Simulation summary

DFT-PBEsol predicts that the (100) surface of HfO2 (P42/nmc) (8.9 Å film) has an E_vac − E_VBM of 5.09 eV.
DFT (LDA) gives a (100) slab of β-gallium(III) oxide (6.0 Å thick layer) an E_vac − E_VBM of 7.33 eV.
DFT-HSE06 predicts that the (10-10) surface of ScAl3O6 (P-3m1) (8.2 Å film) has an E_vac − E_VBM of 7.36 eV.
DFT-PBEsol predicts that a (11-20) slab of CdGePAs (R3m) (4.1 Å thick layer) has an E_vac − E_VBM of 5.44 eV.
DFT-r2SCAN gives the (11-20) surface of Y2GaInN4 (R-3m) (5.0 Å film) an E_vac − E_VBM of 3.46 eV.
DFT-PBE gives a (11-20) slab of yttrium orthoaluminate (R-3c) (5.3 Å thick layer) an E_vac − E_VBM of 6.23 eV.
DFT-PBE gives a (11-20) slab of Li2TaSbO6 (R-3) (5.2 Å thick layer) an E_vac − E_VBM of 6.62 eV.
HSE06@PBE gives a (110) slab of calcium sulfate (F-43m) (12.0 Å thick layer) an E_vac − E_VBM of 8.66 eV.
DFT-PBEsol predicts that a (001) slab of scheelite-type hafnium germanate (5.2 Å thick layer) has an E_vac − E_VBM of 7.45 eV.
DFT-PBEsol predicts that a (111) slab of cesium hexachlorogermanate (Fm-3m) (5.9 Å thick layer) has an E_vac − E_VBM of 6.55 eV.
PBE+D3 gives the (010) surface of Li2Ga2Se3S (Cm) (9.8 Å film) an E_vac − E_VBM of 5.46 eV.
r2SCAN+rVV10 predicts that a (010) slab of GeZrO4 (Cmmm) (6.7 Å thick layer) has an E_vac − E_VBM of 7.83 eV.
HSE06@PBE gives the (010) surface of fergusonite LaNbO4 (C2/c) (17.1 Å film) an E_vac − E_VBM of 8.07 eV.
DFT-r2SCAN predicts that the (110) surface of C (Fd-3m) (13.8 Å film, hydrogen-capped) has an E_vac − E_VBM of 3.00 eV.
DFT-PBE predicts that a two-dimensional (2D) nanosheet of Na2ReI6 (R-3) (thickness 1 layer) has an E_vac − E_VBM of 6.08 eV.
DFT-PBE predicts that a two-dimensional (2D) nanosheet of Sn2SSe (Pmc21) (number of layers: 3) (remark: doubtful) has an E_vac − E_VBM of 4.56 eV.